Simulation summary

TiTaNb5N7 (space group I4mm), +2.4% shear strain between [001] and [100] | GGA-PBEsol | electronic density of states near the Fermi level (within about 0.4 eV) 0.446 states/eV per atom
ordered TiSi0.5Ge1.5 (space group C2) | revTPSS | electronic density of states near the Fermi level (within about 0.4 eV) 0.357 states/eV per atom
CuNi5Ru (space group P-6m2) | GGA-PBE | electronic density of states near the Fermi level (within about 0.4 eV) 1.499 states/eV per atom | near-EF spin polarization -42.02 % | largest local spin magnetic moment μ_spin 0.662 μ_B
Ag2AuCo (space group Pmm2), spins alternating (001) planes | GGA-PBEsol | electronic density of states near the Fermi level (within about 0.4 eV) 0.925 states/eV per atom | largest local spin magnetic moment μ_spin 1.744 μ_B | relative energy (reference: run with ferromagnetic initial moments) 12.74 meV per Co atom